DFT results

At the r2SCAN on r2SCAN+rVV10 geometries level, Sc substituting for Ga paired with O substituting for N at the 180° domain wall on (10-10) in wurtzite GaN (zigzag polarity-inversion boundary IDB*, defect charge +1, crystal coordinates (0.333, 0.667, 0) and (-0.333, 0.333, 0) on the nonpolar parent's axes, one defect per 99 Å² of interface) (remark: not checked against measurements; uncorrected for its images' field, which can attract the wall) shows a defect–domain-wall binding energy (positive = attractive) of 0.274 eV and an absolute domain-to-domain energy difference of the defect of 0.000 eV.
At the rev-vdW-DF2//r2SCAN+rVV10 level, the reaction Ru(EtCp)(NC4H4) → C11H12NRu* + H* (by C-H scission; Ru(EtCp)(NC4H4) = (ethylcyclopentadienyl)(pyrrolyl)ruthenium) on bare Cu(111) slab (0.88 nm² supercell) (remark: r2SCAN+rVV10 missed its lab check on barriers; a lower, reacted state exists; crowded by its periodic images) shows a ΔE‡ (from the adsorbed state) of 1.82 eV.